We ran r²SCAN+rVV10 on the etch step (*As)2(*AsF)GaF → the surface without it + GaF(g) (GaF leaving; once the site has reacted with 1 F2) on bare GaAs(110) (1.35 nm² cell) (remark: not checked against measurements; it's only for a move to another site) and found that its ΔE (adsorbed products, before desorption) is 1.55 eV. When the aqueous oxidation of the Si-Ge bond of SiH(GeH3)(OH)-GeH3 (a cluster model of SiGe) by H2O2 with NH3 (3 further explicit waters, etchant at 1 mol/L, its parts already together, multistep oxidation) is calculated with r²SCAN-D4/SMD//B3LYP-D4 (remark: this method missed its lab check; the change with temperature is unreliable; ωB97M-V's barriers for Ge and SiGe are far above those from measured etch rates), the log10 of the reaction rate per bond in 1/s from the Eyring equation at 80 °C with the preassociated etchant complex at 1 M is 6.8. We ran r2SCAN on the (Se_{Si}–Clᵢ) defect complex in c-Si (spin state with total moment 0 μB for defect charge +1 and 1 μB for defect charge 0) (remark: it has rearranged away from the named sites; depends on the cell's size; such energies were too low in their lab check) and found that its vertical photoionisation energy for electron release from charge state 0 is 0.06 eV, its Eem^vert (h⁺ capture, initial q = 0) is 0.71 eV and its vertical photoionisation energy for hole release from charge state +1 is 0.74 eV. We ran r²SCAN ΔSCF on r²SCAN+rVV10 geometries on a Si atom (in C6H18N3Si; bonded to 3 N, and to Pt of the surface) of reacted SiH(NMe2)3 (split into C6H18N3Si (on Pt) and H (on Pt)) on bare Pt(111) slab (θ = 0.94 nm⁻²) (remark: not checked against measurements; other products may be lower) and found that its core-level Si 2p3/2 binding-energy shift (relative to Si bonded to H and 3 N in gaseous SiH(NMe2)3, after adding the adsorbate-free surface's work function) is 0.67 eV, its initial-state part of the Si 2p3/2 shift (relative to Si bonded to H and 3 N in gaseous SiH(NMe2)3, after adding the adsorbate-free surface's work function) is 3.24 eV and its final-state (screening) part of the Si 2p3/2 shift (relative to Si bonded to H and 3 N in gaseous SiH(NMe2)3, after adding the adsorbate-free surface's work function) is -2.57 eV. When cyclo[CH2CH2CH2CHCH] adsorbed on Al-terminated D023-ZrAl3(110) is calculated with rev-vdW-DF2, the change in zero-point energy upon adsorption is 0 eV, the total net Bader charge summed over the adsorbate atoms is -1.35 e, the adsorption-induced work function change at a coverage of one adsorbate per 1.47 nm² is 0.10 eV and the highest adsorbate normal-mode frequency (harmonic approximation) is 2977 1/cm. When an O atom (neighbours Ga at 1.85 Å (which has 4 O), In at 2.08 Å (6 O), In at 2.16 Å (6 O)) in a-InGaO (In:Ga = 3:1) (pristine, quenched model 6) is calculated with r²SCAN ΔSCF (remark: not checked against measurements; a learned potential made the glass), the O 1s binding energy relative to the average for oxygen in the defect-free film is 0.17 eV. When the reaction Ir(C2H4)2(acac)* → Ir(C2H4)2* + acac* on Ir(211) precovered with 2.2 Si per nm² (1.82 nm² cell, acac: acetylacetonate) is calculated with RPBE//rev-vdW-DF2, the apparent activation energy relative to the gas-phase reactant is -0.56 eV. When MoCl5 adsorbed on hydroxylated β-Ga2O3(010), with 5.8 terminal OH and 5.8 bridging OH per nm² (coverage 0.73 per nm², reacted: MoOCl5 (with O from the surface, on Ga)) is calculated with RPBE-D3//r²SCAN+rVV10 (remark: not checked against measurements; other products may be lower), the adsorption energy with surface reaction, referenced to the gas-phase molecule (exothermic negative) is -2.45 eV. When an In atom (bonded to 6 O; to 7 O without the defect; 2.32 Å from the defect) at an O vacancy (charge 0; the missing O was bonded to 3 In and 1 Ga; nearest metals In at 1.7 Å, Ga at 2.1 Å, In at 2.3 Å, In at 2.4 Å and Ga at 3.0 Å) in a-InGaO (In:Ga = 1:2) is calculated with r2SCAN (remark: not checked against measurements; a learned potential made the glass; with the core hole its sign may differ), the ΔEB(In 1s, initial state) with respect to the pristine-film In average is 0.22 eV and the initial-state In 1s core-level binding energy shift relative to the same atom in the defect-free structure is 0.23 eV. We ran r²SCAN-D4//ωB97X-D3(BJ) on the gas-phase protolysis ScCp3 + CH3OH → Sc(CH3O)Cp2 + CpH (remark: the same calculation in ωB97M-V missed its lab check on transition metals' reaction enthalpies) and found that its ΔH of reaction at 298 K is -48.8 kJ/mol. We ran r²SCAN with a full core hole on an O atom (of a hydroxyl; neighbours In at 2.25 Å (which has 6 O), In at 2.29 Å (6 O), In at 2.30 Å (6 O); H at 0.983 Å; 0.98 Å from the defect) at interstitial H (charge +1; as a hydroxyl; nearest metals Zn at 2.4 Å, In at 2.5 Å, In at 2.6 Å, In at 2.7 Å and Zn at 2.8 Å) in a-InZnO (In:Zn = 2:1) (broadening = 1 eV, energy calibrated to expt. ZnO peak) (remark: such values missed their lab check; a learned potential made the glass) and found that its O K-edge absorption onset at a cross section of 0.25 Mb is 533.55 eV, its E_centroid (O K-edge XAS, 528–548 eV) is 538.95 eV, its E_peak (O K-edge XAS, peak 1 of 3) is 535.3 eV, its O K-edge NEXAFS peak energy (2nd peak out of 3) is 537.5 eV and its energy of the 3rd of 3 absorption maxima at the oxygen K edge is 544.6 eV. When an O atom (bonded to 1 In and 3 Ga; to 3 Ga without the defect; 2.89 Å from the defect) at an O vacancy holding one H (charge -1; as H on metal; the missing O was bonded to 2 In and 2 Ga; nearest metals Ga at 1.6 Å, In at 2.1 Å, Ga at 2.2 Å, In at 2.8 Å and Zn at 3.4 Å) in non-crystalline In–Ga–Zn oxide with [In]:[Ga]:[Zn] = 3:2:1 is calculated with r2SCAN (remark: not checked against measurements; a learned potential made the glass; it may ionize in a larger cell; metals trap two of the electrons, and in HSE06 such forms are almost never as stable as charge +1; without the cell's charged background, about 0.2 eV higher per unit of positive charge; with the core hole its sign may differ), the ΔEB(O 1s, initial state) with respect to the pristine-film O average is 0.33 eV and the initial-state O 1s core-level binding energy shift relative to the same atom in the defect-free structure is 0.05 eV.